Calculations on Ir5RhSi4 in C2/m with DFT-r2SCAN yield a shortest distance from Ir to its first shell of neighbours of 2.382 Å and a longest distance from Ir to its first shell of neighbours of 2.921 Å.
With DFT-r2SCAN, we obtain for Ir2Mn in Cmmm, No. 65 ([010] axis strained uniaxially by +1.2%) (remark: doubtful: two programs disagree under PBEsol) a shortest distance from Ir to its first shell of neighbours of 2.656 Å.
With DFT-r2SCAN, we obtain for NiCoIr2 in C2/m, No. 12 a shortest distance from Ir to its first shell of neighbours of 2.584 Å and a longest distance from Ir to its first shell of neighbours of 2.668 Å.